Formula  Symmetry  Case  Method  Result
RuNiAgAl₂  I4mm  (110) surface, t_film = 6.3 Å  PBEsol  theoretical energy band gap 0.00 eV
ordered Hf₀.₅Ti₀.₅C  P4/mmm  (110) surface, t_film = 4.5 Å  r2SCAN  theoretical energy band gap 0.00 eV
W₂Mo₅  C2/m  (100) surface, t_film = 9.4 Å  LDA  electron work function 3.93 eV
Zn₂Sn₃O₈  P6₃mc  neutral vacancy on the Sn sublattice (VSn), periodic cell with 26 atoms  r2SCAN  net μ_spin per cell 4.001 μB; maximum local spin moment 0.669 μB
Li₂ScAg₂  C2/m  (110) surface, t_film = 6.9 Å  PBE  theoretical energy band gap 0.00 eV
In₂AlP₃  Cc  -  PBEsol  theoretical energy band gap 1.33 eV
ordered In₀.₇₅Al₀.₂₅N  Pmmm  -  PBE  volume 12.0 Å³/atom
K₃Au₃Sb₂  R3̄m  neutral vacancy on the Sb sublattice (VSb), 32 atoms per supercell, pure elements as reference  MACE-MPA-0 (machine-learned potential)  energy of formation 1.62 eV
ScGaN2  R-3m  Al substituting for Ga, under +1% of biaxial strain in the (0001) plane ({111} on the underlying cubic axes), 1 in 7  PBE  energy of substitution -2.13 eV
InAl5PAs5  Cm  neutral In-on-Al antisite (site 3 of 5), 36-atom cell  r2SCAN  average outward displacement of the defect's nearest neighbors 0.141 Å; maximum displacement of a host atom from its unrelaxed position 0.147 Å
NbP  I4₁md  (110) surface, t_film = 4.7 Å  r2SCAN  nearest-neighbor distance averaged over all atoms 2.488 Å; slab thickness d between the centres of the outermost atoms 3.806 Å; minimum nearest-neighbour distance 2.446 Å
MgHg₂Te₃  I4̄m2  (100) surface, t_film = 4.6 Å  HSE06@PBE  theoretical min. direct gap 2.167 eV
ordered Zr₀.₅Ti₀.₅Se₂  P2/m  -  vdW-DF-C09  N(EF) 0.189 states/eV per atom
L12 Ni₃Pd  -  -  PBE  min. optical phonon freq. at Γ (imag. as negative) 159.0 cm-1
CdAg  P6̄m2  (112̄0) surface, t_film = 7.5 Å  PBE+D3  electron work function 4.03 eV
Ti₃Mo₄  C2/m  -  EAM (force field)  volume 16.4 Å³/atom
CrNi₃  P6̄m2  -  SevenNet-l3i5 (machine-learned potential)  volume 11.0 Å³/atom
RhCo  -  slab cut parallel to the (001) plane, film thickness ca. 8 Å, Miller–Bravais indices {10-11} in the underlying hexagonal lattice  PBEsol  lattice parameter a 2.622 Å; unit-cell edge length b 9.410 Å; nearest-neighbor distance averaged over all atoms 2.489 Å; height difference Δz between the highest and lowest atoms 6.228 Å
perovskite SrTaNO₂  -  -  MACE-MPA-0 (machine-learned potential)  volume 13.4 Å³/atom
Mg2ZnPd  Fm-3m  (110) surface, 11.4 Å film  r2SCAN  DOS within ~0.2 eV of EF 0.373 states/eV per atom
ordered NbAs₀.₅P₀.₅  Imm2  -  SevenNet-0 (machine-learned potential)  volume 17.2 Å³/atom
Ag₁₂Sn₃Sb  Pmm2  -  r2SCAN  ΔEf 0.02 eV per atom
CoAgAl₄  R3̄m  Zn dopant on a Co site (ZnCo), sublattice concentration 1/4  r2SCAN  energy of substitution 0.59 eV
SnSi₂O₆  C2/c  (001) surface, t_film = 10.2 Å  LDA  ionization energy 7.39 eV